Ni5GaSe8 (F-43m) by DFT-r2SCAN => Ni 3d orbital occupancy per atom 8.6, DOS-weighted average of E − EF over occupied Ni 3d states -2.60 eV, Ga 4s orbital occupancy per atom 1.1, DOS-weighted average of E − EF over occupied Ga 4s states -8.04 eV, Ga 4p orbital occupancy per atom 1.8, Se 4p orbital occupancy per atom 4.5
Pd6InTe2 (P-62m) by DFT-r2SCAN => Pd 4d orbital occupancy per atom 9.3, DOS-weighted average of E − EF over occupied Pd 4d states -2.97 eV, In 5s orbital occupancy per atom 1.2, DOS-weighted average of E − EF over occupied In 5s states -6.44 eV, In 5p orbital occupancy per atom 2.0, DOS-weighted average of E − EF over occupied In 5p states -3.60 eV
Y2Sb (I4/mmm) by r2SCAN+rVV10 => Y 4d orbital occupancy per atom 2.2, DOS-weighted average of E − EF over occupied Y 4d states -1.77 eV, Sb 5s orbital occupancy per atom 1.5, DOS-weighted average of E − EF over occupied Sb 5s states -9.93 eV, Sb 5p orbital occupancy per atom 3.8, DOS-weighted average of E − EF over occupied Sb 5p states -3.20 eV
Cr3Mn (P4/mmm) by DFT-r2SCAN => Cr 3d orbital occupancy per atom 5.1, DOS-weighted average of E − EF over occupied Cr 3d states -2.79 eV, Mn 3d orbital occupancy per atom 5.5, DOS-weighted average of E − EF over occupied Mn 3d states -3.62 eV
Yb2GeSe4 (P2_1/m) by r2SCAN+rVV10 => Yb 5d orbital occupancy per atom 1.5, Yb 4f orbital occupancy per atom 13.6, DOS-weighted average of E − EF over occupied Yb 4f states -0.17 eV, Ge 4s orbital occupancy per atom 1.3, DOS-weighted average of E − EF over occupied Ge 4s states -10.56 eV, Ge 4p orbital occupancy per atom 2.2
BaAuSi (P2_13) by DFT-r2SCAN => Ba 5p orbital occupancy per atom 6.0, DOS-weighted average of E − EF over occupied Ba 5p states -13.83 eV, Au 5d orbital occupancy per atom 9.6, DOS-weighted average of E − EF over occupied Au 5d states -5.31 eV, Si 3p orbital occupancy per atom 3.6, DOS-weighted average of E − EF over occupied Si 3p states -2.58 eV
TaNb5Ru6 (Immm) by DFT-r2SCAN => Ta 5d orbital occupancy per atom 3.7, DOS-weighted average of E − EF over occupied Ta 5d states -3.46 eV, Nb 4d orbital occupancy per atom 4.1, DOS-weighted average of E − EF over occupied Nb 4d states -2.72 eV, Ru 4d orbital occupancy per atom 7.3, DOS-weighted average of E − EF over occupied Ru 4d states -2.87 eV
LaSc5In3 (P-62m) by DFT-r2SCAN => In 5s orbital occupancy per atom 1.2, DOS-weighted average of E − EF over occupied In 5s states -5.76 eV, In 5p orbital occupancy per atom 2.8, DOS-weighted average of E − EF over occupied In 5p states -1.77 eV
Ca2Ga5Ge (Cmcm) by DFT-r2SCAN => Ge 4p orbital occupancy per atom 3.4, DOS-weighted average of E − EF over occupied Ge 4p states -2.91 eV
CuC4N2H4Cl2 (C2/m) by r2SCAN+rVV10 => H 1s orbital occupancy per atom 0.6, occupied H 1s band centre relative to the VBM -6.31 eV, Cl 3p orbital occupancy per atom 5.6, occupied Cl 3p band centre relative to the VBM -1.80 eV
FeRh4Ga5 (P4/mmm) by DFT-r2SCAN => Ga 4p orbital occupancy per atom 2.1, DOS-weighted average of E − EF over occupied Ga 4p states -4.74 eV
Mg2(BO3)F (R-3c) by DFT-r2SCAN => B 2p orbital occupancy per atom 1.0, occupied B 2p band centre relative to the VBM -3.64 eV, O 2p orbital occupancy per atom 5.2, occupied O 2p band centre relative to the VBM -2.13 eV, F 2p orbital occupancy per atom 5.9, occupied F 2p band centre relative to the VBM -3.00 eV
Ag2Ga6Al (P-6m2) by DFT-r2SCAN => Ag 4d orbital occupancy per atom 9.8, DOS-weighted average of E − EF over occupied Ag 4d states -5.27 eV, Ga 4s orbital occupancy per atom 1.2, DOS-weighted average of E − EF over occupied Ga 4s states -5.47 eV, Ga 4p orbital occupancy per atom 1.9, DOS-weighted average of E − EF over occupied Ga 4p states -4.32 eV
SrAs2O6 (P6_3/mcm) by DFT-r2SCAN => As 4s orbital occupancy per atom 0.7, occupied As 4s band centre relative to the VBM -9.03 eV, As 4p orbital occupancy per atom 1.2, occupied As 4p band centre relative to the VBM -4.89 eV, O 2p orbital occupancy per atom 5.0, occupied O 2p band centre relative to the VBM -2.10 eV
Y2Cu3ZnGe4 (P-4m2) by DFT-r2SCAN => Y 4d orbital occupancy per atom 2.2, DOS-weighted average of E − EF over occupied Y 4d states -2.93 eV, Cu 3d orbital occupancy per atom 9.7, DOS-weighted average of E − EF over occupied Cu 3d states -3.78 eV, Zn 3d orbital occupancy per atom 9.9, DOS-weighted average of E − EF over occupied Zn 3d states -7.90 eV
Sr2Cu3AgGa4 (P-4m2) by DFT-r2SCAN => Cu 3d orbital occupancy per atom 9.7, DOS-weighted average of E − EF over occupied Cu 3d states -3.13 eV, Ag 4d orbital occupancy per atom 9.7, DOS-weighted average of E − EF over occupied Ag 4d states -5.35 eV, Ga 4s orbital occupancy per atom 1.4, DOS-weighted average of E − EF over occupied Ga 4s states -6.14 eV
Hf3V8W (P3m1) by DFT-r2SCAN => Hf 5d orbital occupancy per atom 3.2, DOS-weighted average of E − EF over occupied Hf 5d states -1.31 eV, V 3d orbital occupancy per atom 4.0, DOS-weighted average of E − EF over occupied V 3d states -1.13 eV, W 5d orbital occupancy per atom 5.0, DOS-weighted average of E − EF over occupied W 5d states -1.63 eV
Cr2Ni9Ga (P4/mmm) by DFT-r2SCAN => Ga 4p orbital occupancy per atom 2.6, DOS-weighted average of E − EF over occupied Ga 4p states -4.41 eV
Ce2Re2Si2C (C2/m) by DFT-r2SCAN => Si 3p orbital occupancy per atom 2.8, DOS-weighted average of E − EF over occupied Si 3p states -3.20 eV, C 2p orbital occupancy per atom 3.0, DOS-weighted average of E − EF over occupied C 2p states -3.95 eV
Sm3Co2Ge4 (C2/m) by DFT-r2SCAN => Sm 5d orbital occupancy per atom 2.3, DOS-weighted average of E − EF over occupied Sm 5d states -2.45 eV, Co 3d orbital occupancy per atom 7.8, DOS-weighted average of E − EF over occupied Co 3d states -2.12 eV, Ge 4s orbital occupancy per atom 1.4, DOS-weighted average of E − EF over occupied Ge 4s states -8.81 eV
AgGaOS (P21/c) by DFT-r2SCAN => O 2p orbital occupancy per atom 4.9, occupied O 2p band centre relative to the VBM -4.36 eV, S 3p orbital occupancy per atom 4.8, occupied S 3p band centre relative to the VBM -2.54 eV
Rb2HfBr2F4 (I4/mmm) by r2SCAN+rVV10 => F 2p orbital occupancy per atom 5.6, occupied F 2p band centre relative to the VBM -2.74 eV
KZrVF7 (Pnna) by r2SCAN+U => K 3p orbital occupancy per atom 6.0, occupied K 3p band centre relative to the VBM -13.73 eV, Zr 4d orbital occupancy per atom 1.5, occupied Zr 4d band centre relative to the VBM -7.32 eV, V 3d orbital occupancy per atom 3.4, occupied V 3d band centre relative to the VBM -0.64 eV
Rb3TlTh2S6 (C2/m) by r2SCAN+rVV10 => Th 5f orbital occupancy per atom 0.6, occupied Th 5f band centre relative to the VBM -1.72 eV, S 3p orbital occupancy per atom 4.8, occupied S 3p band centre relative to the VBM -2.05 eV